First-principles data

When Au₄In₄Te₃Se₅ (P1) is calculated with DFT-LDA, the electron effective mass is 0.30 mₑ.
When Al₄SeS₃Te₂ (Cm) is calculated with HSE06 hybrid DFT (remark: doubtful), the electron effective mass is 0.50 mₑ.
We ran AM05 on Cs₂Rb₄Au₆SbAs₃ (Pm) (remark: doubtful) and found that its electron effective mass is 0.32 mₑ.
When Zn3SeTe2 (Cc) is calculated with GGA-PBEsol, the electron effective mass is 0.08 mₑ.
We ran r2SCAN meta-GGA on SnPb₅S₃Te₂Se (Cm) (remark: doubtful) and found that its electron effective mass is 0.18 mₑ.
When MgTa2O6 (C2/m) is calculated with rSCAN (remark: doubtful), the electron effective mass is 1.65 mₑ.
We ran GGA-PBEsol on Al₅As₃Sb₂ (Imm2) and found that its electron effective mass is 0.33 mₑ.
We ran r2SCAN meta-GGA on BaAlInPo₄ (I222) and found that its electron effective mass is 0.25 mₑ.
We ran HSE06 hybrid DFT on GaB₂P₂Sb (P3m1) and found that its electron effective mass is 0.32 mₑ.
When Cs₂NaLi₂Br₅ (C2/m) is calculated with r2SCAN meta-GGA, the electron effective mass is 0.37 mₑ.
When Sr₂In₃GaO₈ (R-3m) is calculated with GGA-PBEsol, the electron effective mass is 0.28 mₑ.
When a 2D sheet of Sn₂Pt₂SSe₇ (Cm) (1L) is calculated with HSE03, the electron effective mass is 0.46 mₑ.
When a 2D sheet of β-CuI (P-3m1) (thickness of 3 layers) is calculated with HSE06+D3, the electron effective mass is 0.28 mₑ.
When HfZrPdS₆ (P1) is calculated with r2SCAN meta-GGA (remark: doubtful), the electron effective mass is 0.75 mₑ.
When TlIn4I5 (Immm) is calculated with WC (remark: doubtful), the electron effective mass is 0.29 mₑ.
We ran rVV10 on a 2D sheet of MoTe₂ (P-6m2) (thickness of 2 layers) (remark: doubtful) and found that its electron effective mass is 0.59 mₑ.
When Mg3Se2Te (Cc) is calculated with HISS, the electron effective mass is 0.21 mₑ.
When Ti₂FePtSb₂ (I-42d) is calculated with GGA-PBEsol (remark: doubtful), the electron effective mass is 0.65 mₑ.
We ran r2SCAN meta-GGA on CsLiTlBi (R3m) and found that its electron effective mass is 0.28 mₑ.
Measurements on SiO2 (amorphous) find an electron mass of 0.5 m_e (film, tunnelling effective mass, thermally grown thin oxide, Fowler-Nordheim tunnelling). When stishovite (SiO2) (P42/mnm) is calculated with GGA-PBEsol, the electron effective mass is 0.43 mₑ.
We ran DFT-LDA on HfZr₃S₈ (R-3m) and found that its electron effective mass is 0.38 mₑ.
When RbCl₃ (P-1) is calculated with EV93 (remark: doubtful), the electron effective mass is 0.75 mₑ.
When Ag3Hg2In3Te2Se6 (P1) is calculated with HISS, the electron effective mass is 0.09 mₑ.
We ran r2SCAN meta-GGA on CsAuS₂ (P4/mbm) and found that its electron effective mass is 0.61 mₑ.